Calculated properties

According to PBEsol on HSE06 geometries, a nearest-neighbor N_O–Sc_Hf pair in ferroelectric orthorhombic hafnia (charge +3, spin 1/2, on the O site with 3 Hf at a mean 2.10 Å, about C1 symmetry, nucleus: Sc with 6 O at 1.96 to 2.27 Å and 1 N at 2.29 Å, part of the defect, 2.29 Å from the atom with the most spin) (remark: the electron may be partly the host's own) has a Voronoi atomic spin population ρ of 0.025 electrons.